Computed values

[ωB97M-V/SMD//B3LYP-D4] neutral hydrolysis of the Zr–N bond of ZrF3-NH2 (a model cluster for the oxidized zirconium nitride surface) in water, 3 further explicit waters, in pure water, hydrolysis (remark: this method missed its lab check; the metal has fewer neighbors than in many solids, so may react far more easily than its film; the metal may hold too few waters; ωB97M-V's barriers on metals are below measured ones): gas-phase electronic part of the Gibbs energy barrier at 25 °C = 84.6 kJ/mol, continuum solvation part of the Gibbs energy barrier at 25 °C = -47.0 kJ/mol, zero-point part of the Gibbs energy barrier at 25 °C = 2.9 kJ/mol, thermal enthalpy part of the Gibbs energy barrier at 25 °C = -3.1 kJ/mol, entropic (-TΔS) part of the Gibbs energy barrier at 25 °C = 8.5 kJ/mol
[transition-state theory with Eckart tunneling on PBE0-D3(BJ)//ωB97X-D3(BJ)] formation of Rh(SiH2Cl)(CO)4 from RhH(CO)4 and SiHCl via gas-phase insertion (remark: the same calculation in ωB97M-V missed its lab check on rates; may be far slower at low pressure): log10 of the rate constant in cm³ molecule⁻¹ s⁻¹ (100 °C, high-pressure limit) = -9.6, log10 of the rate constant in cm³ molecule⁻¹ s⁻¹ (200 °C, high-pressure limit) = -10.3, log10 of the rate constant in cm³ molecule⁻¹ s⁻¹ (300 °C, high-pressure limit) = -10.9, log10 of the rate constant in cm³ molecule⁻¹ s⁻¹ (400 °C, high-pressure limit) = -11.3
[HSE06 hybrid DFT] α-Al2O3 [R-3c], La on Al's site next to interstitial Cu, charge 0, spin 1/2, about C1 symmetry, nucleus: Al with 6 O at 1.77 to 2.11 Å, 4.08 Å from the atom with the most spin (remark: this charge is never the stable one; the isotropic part lacks core polarization): isotropic ²⁷Al hyperfine coupling a = 32.7 MHz, axial ²⁷Al hyperfine coupling b (A∥ = a + 2b) = 1.57 MHz
[HSE06 hybrid DFT] nitrogen on the oxygen site near the interface of SiO2 on polar-face Al0.25Ga0.75N, 1.3 Å into the amorphous SiO2 from interface 1, the metal face, (0001), of Al0.25Ga0.75N against SiO2, at a site bonded to 1 Ga + 2 Si (remark: one site in one model): net spin moment (charge state +1) = 0.00 μB, length of the N atom's shortest bond, to O (charge state +1) = 1.567 Å, intrinsic atomic orbital (IAO) charge of the N atom (charge state +1) = -0.57 e
[r²SCAN-D4//ωB97X-D3(BJ)] reactant adduct in the vapor-phase ligand-exchange step SiH2F2 + BH3 → SiH3F + BH2F, singlet (remark: not checked against measurements): enthalpy at 298 K relative to the separated reactants = -84.7 kJ/mol
[LAK on r²SCAN geometries] amorphous phase of In-Ga-Zn-O with 2:1:3 cation stoichiometry, In atom (bonded to 6 O at 2.06 to 2.54 Å), defect-free, quenched sample 3 (remark: such values missed their lab check, which had only other elements; a learned potential made the glass): quadrupole coupling C_Q of ¹¹⁵In = 346 MHz
[LAK on r²SCAN geometries] amorphous In-Ga-Zn oxide (In:Ga:Zn = 3:2:1), O atom (bonded to 3 In and 1 Ga at 1.87 to 2.29 Å), defect-free, quenched sample 3 (remark: such values missed their lab check; a learned potential made the glass): quadrupole coupling C_Q of ¹⁷O = 2.36 MHz
[RPBE//r²SCAN+rVV10] clean (0001) surface of Ru, reaction AlHMe2 → AlMe2* + H* (dissociative adsorption), 1.01 nm² cell (remark: not checked against measurements): reaction energy (from the separated reactants to the product, at the best site found) = -1.81 eV
[RPBE] one adsorbed Ti atom on a (0001)-oriented Co substrate compressed by 1.5% along both in-plane directions (remark: the same calculation in r2SCAN+rVV10 missed its lab check on metal adatoms): adsorption energy from the free atom (negative if bound) = -4.781 eV
[HSE06 (relaxed in HSE06)] substitutional fluorine impurity (F_O) in low-density (4.75 g cm⁻³) amorphous InGaZnO4, at an O site originally bonded to In at 2.11 Å, In at 2.14 Å, In at 2.26 Å (remark: a learned potential made the glass; not checked against measurements; one site in one model): Fermi level, counted upwards from the conduction band minimum, at which the ion takes two electrons and parts into a neutral O vacancy and a distant ion (charge +1) = 0.21 eV
[LAK on r²SCAN geometries] amorphous In-Ga oxide (In:Ga = 1:5), Ga atom (bonded to 4 O; to 5 O without the defect; 2.93 Å from the defect) at interstitial H (charge +1; as a hydroxyl; nearest metals Ga at 2.4 Å, Ga at 2.6 Å, Ga at 2.9 Å, Ga at 2.9 Å and In at 3.1 Å) (remark: such values missed their lab check; a learned potential made the glass; includes a lasting rearrangement of the glass): quadrupole coupling C_Q of ⁷¹Ga = 23.1 MHz
[LC-ωPBE-D3(BJ)/SMD//B3LYP-D4] H3PO4 attack on an Y(OH)F(H2O)-OY(OH)2(H2O) cluster representing Y2O3 with Y–O bond rupture in aqueous medium, 3 further explicit waters, etchant at 1 mol/L, a path on which the metal first binds the new group (remark: this method missed its lab check; the vibrations don't confirm a saddle; the metal has fewer neighbors than in many solids, so may react far more easily than its film; the metal may hold too few waters; ωB97M-V's barriers on metals are below measured ones; forms with a further bridge, which can be much lower, were left out): Gibbs energy barrier at 25 °C (largest rise from the reactants or any minimum reached first) = 38.9 kJ/mol, log10 of the Eyring rate per bond in s⁻¹ (25 °C, 1 mol/L of etchant) = 6.0
[transition-state theory on r²SCAN+rVV10] Si(110), with one H on each top Si atom, etch step (*Si)(*SiH)SiBr2 + HBr(g) → (*SiH)SiBr3 + *SiH (HBr breaking the Si-Si back bond; once the site has reacted with 1 HBr), 1.25 nm² cell (remark: this method missed its lab check on barriers; a lower path may exist): log10 of the rate of crossing the barrier in s⁻¹ (from the gas at 1 Torr, per free site, 25 °C) = -24.2, log10 of the rate of crossing the barrier in s⁻¹ (from the gas at 1 Torr, per free site, 250 °C) = -12.8, log10 of the rate of crossing the barrier in s⁻¹ (from the gas at 1 Torr, per free site, 600 °C) = -6.6, log10 of the rate constant of crossing the barrier in s⁻¹ (from the adsorbed state, 25 °C) = -18.8, log10 of the rate constant of crossing the barrier in s⁻¹ (from the adsorbed state, 250 °C) = -5.7, log10 of the rate constant of crossing the barrier in s⁻¹ (from the adsorbed state, 600 °C) = 1.2
[rev-vdW-DF2] α-cristobalite SiO2(101) surface with 4.9 single silanol groups per nm², band of the Hf-O stretch of OH bonded to Hf (the higher in wavenumber of 2 such; one mode per cell) at the reacting site before the step Hf-O-H* + SiMe3(NMe2) → Hf-O-SiMe3* + HNMe2 (earlier: HfCl4 binds at O-H and loses Cl as HCl, then H2O replaces the grafted group's Cl with OH, releasing HCl (three times)), 1.6 nm² cell (remark: not checked against measurements; less sure, as it couples to atoms that were held): infrared intensity (per cell, field normal to the surface) = 42 km/mol
[r²SCAN with semicore states] amorphous In-Zn oxide (In:Zn = 2:1), O atom (bonded to 3 In and 1 Zn at 2.02 to 2.22 Å), defect-free, quenched sample 5 (remark: such values missed their lab check; a learned potential made the glass; the sign means little, as η is near 1): quadrupole coupling C_Q of ¹⁷O = 1.71 MHz
[r²SCAN+rVV10] uncovered GaAs (110) crystal face, etch step *Ga + *AsH2 + HF(g) → *Ga-F + AsH3(g) (HF turning AsH2 into AsH3; once the site has reacted with 2 HF), 1.35 nm² cell (remark: its k-points omit Γ, so the gap may be too wide): lowest unoccupied level of the slab (after the step, with any gaseous product gone, relative to vacuum) = -4.29 eV